compound; system; functional; remark; reaction energy for uptake of the ligand [eV]
α-AlF3 (11-20); reaction Al* + F* + H(Me2amd)(g) → Al(Me2amd)* + HF(g) (Me2amd = N,N'-dimethylacetamidinate) at a top Al atom (originally bonded to 5 F), 1.39 nm² slab cell; RPBE//r2SCAN+rVV10; not checked against measurements; 0.09
amorphous HfO2 with 6.7×10¹⁴ F atoms/cm²; reaction Hf(NMe2)* + F* + HNMe2(g) → Hf(NMe2)2* + HF(g) at a top Hf atom (originally bonded to 5 F and 1 O), 1.19 nm² slab cell; HSE06-D3(BJ)//r2SCAN+rVV10; "not checked against measurements; one patch of a glass that a learned potential made; the surface is metastable, as it has a lower form"; 0.57
fluorinated α-Al2O3(0001), θ(F) = 10.2 nm⁻²; reaction AlCl2* + F* + SiCl4(g) → AlCl3* + SiFCl3(g) at a top Al atom (originally bonded to 3 F and 3 O), on a reconstructed surface, cell area 1.37 nm²; RPBE//r2SCAN+rVV10; "not checked against measurements; a state may be metastable; the starting site has a lower form; the surface has many rebuilt forms, and lower ones may exist"; 0.12
amorphous SiO2 with 1.4 free OH groups per square nanometre; reaction Si* + Htfac(g) → Si(tfac)* + H* (on O) (tfac = trifluoroacetylacetonate) at a top Si atom (originally bonded to 4 O), 1.45 nm² slab cell; RPBE//r2SCAN+rVV10; "not checked against measurements; one patch of a glass that a learned potential made; the site is in a strained three-membered ring; the surface is metastable, as it has a lower form"; -0.15